DFT results

Within TASK, Ga on Al's site near the interface of Al2O3 on cation-terminated In0.5Ga0.5As(001) (1.6 Å into the amorphous Al2O3 from interface 2, the lower cation-terminated (001) face of In0.5Ga0.5As against Al2O3, at a site bonded to 4 O) (remark: one site in one model; shallow levels aren't counted; includes a wider rearrangement of the stack) is found to have a charge state stable throughout the band gap of In₀.₅Ga₀.₅As of 0.00 e.
Within DFT-r2SCAN, an As vacancy near the interface of pseudomorphic In0.5Al0.5As on In0.5Ga0.5As(001) (0.7 Å into the In0.5Ga0.5As from interface 1, at a site bonded to 1 Al + 1 Ga + 2 In) (remark: one site in one model; shallow levels aren't counted) is found to have a charge state stable throughout the band gap of In₀.₅Ga₀.₅As of 1 e.
Within DFT-HSE06, interstitial H near the interface of pseudomorphic In0.5Ga0.5As on InP(001) (7.0 Å into the InP from interface 1, bonded to 1 P at charge +1, bonded to 1 In at charge -1) (remark: one site in one model; shallow levels aren't counted; its depth differs with its charge) is found to have a charge state stable throughout the band gap of In₀.₅Ga₀.₅As of 1 e.